Simulation summary

RbAuS2O8 [P-1, no. 2], neutral V_O (site 2 of 4), 36-atom cell / r²SCAN50 / theoretical widest gap near the Fermi level 6.625 eV / theoretical gap between filled and empty levels 6.625 eV
VPdNi6 [P4/mmm, no. 123] / DFT-r2SCAN / density of states within about 0.4 eV of the Fermi level 1.075 states/eV per atom / spin polarisation near the Fermi level -40.88 % / largest spin moment on one atom 0.448 μB
FePtCu2 [P4mm], (110) surface, 7.6 Å film / DFT-HSE06 (remark: doubtful: it includes the strain energy of another functional's geometry) / surface energy 1.7 J/m2
LiMgCl2Br [P21/m, no. 11], neutral V_Mg, 30-atom cell, from the pure elements / DFT-PBEsol / formation energy 6.8 eV
Mg3HfNi4 [P4/mmm, no. 123], (110) slab, 6.5 Å film / DFT-HSE06 (remark: doubtful: it includes the strain energy of another functional's geometry) / surface energy 1.4 J/m2
ZrV2Ga4 [I4/mmm, no. 139] / r²SCAN-L / density of states within about 0.4 eV of the Fermi level 0.488 states/eV per atom
Al7GaN4P4 [P1, no. 1] / DFT-PBEsol (remark: doubtful: it relaxed to a cell whose proportions differ from the given one's by over 8%) / energy of mixing from Ga2NP and Al2NP in the Cm structure 19.91 meV/atom
Hf3ZrSe4Te4 [P3m1] / r²SCAN+D3(BJ) / lattice constant a 3.853 Å / lattice constant c 26.03 Å
PtCoO2 [R-3m, no. 166], Cl_O, 1 in 14 / r²SCAN+rVV10 / density of states within about 0.4 eV of the Fermi level 0.392 states/eV per atom
Sc4Zn3Al [R-3m, no. 166], (11-20) slab, 11.7 Å film / HSE12 (remark: doubtful: it includes the strain energy of another functional's geometry) / surface energy 1.5 J/m2
Zr2TaGe2 [P4/mbm] / DFT-r2SCAN / lattice constant a 6.969 Å / lattice constant c 3.781 Å / density 9.200 g/cm³ / mean distance to the nearest neighbour 2.657 Å / shortest distance between two atoms 2.569 Å
NdNi2Ge2 [I4/mmm, no. 139] / DFT-PBEsol / formation energy -0.7 eV/atom